DFT results

When Nb5B3 (Cmmm) is calculated with r2SCAN, the enthalpy of formation is -0.6 eV per atom.

When Hg2Mn3O8 (C2/m) is calculated with r2SCAN+U, the enthalpy of formation is -1.4 eV per atom.

We ran r2SCAN on Ti5NiN (Cmcm) and found that its enthalpy of formation is -0.7 eV per atom.

We ran r2SCAN+rVV10 on GeSbSe4 (Pm) and found that its enthalpy of formation is -0.2 eV per atom.

We ran r2SCAN on CaPd2O2(SeO4) (P-1) and found that its enthalpy of formation is -1.3 eV per atom.

When Mn3Ti3GeSi2 (P-6) is calculated with r2SCAN, the enthalpy of formation is -0.6 eV per atom.

When CuAgCaCl4 (Pnma) is calculated with r2SCAN, the enthalpy of formation is -1.5 eV per atom.

When GeTaN3 (P61) is calculated with r2SCAN, the enthalpy of formation is -0.6 eV per atom.

We ran r2SCAN+rVV10 on WLaO5 (P-1) and found that its enthalpy of formation is -2.8 eV per atom.

We ran r2SCAN+rVV10 on Tl2Se (P6_3/mmc) and found that its enthalpy of formation is -0.4 eV per atom. As measured, Tl2Se (tetragonal, P4/n) has a formation enthalpy of -93.3 kJ/mol, or -0.322 eV/atom (298 K).

When BaCa4Te5 (R-3m) is calculated with r2SCAN+rVV10, the enthalpy of formation is -1.9 eV per atom.

When MoCo3N4 (I-42m) is calculated with r2SCAN, the enthalpy of formation is -0.1 eV per atom.

When Sn2Sr5Ge (I4/mcm) is calculated with r2SCAN, the enthalpy of formation is -0.7 eV per atom.

When Ba4CuN3 (C2/m) is calculated with r2SCAN, the enthalpy of formation is -0.4 eV per atom.

We ran r2SCAN on NbO5P (I-4m2) and found that its enthalpy of formation is -2.7 eV per atom.

When Bi4GaIn3 (P-43m) is calculated with r2SCAN+rVV10, the enthalpy of formation is 0.0 eV per atom.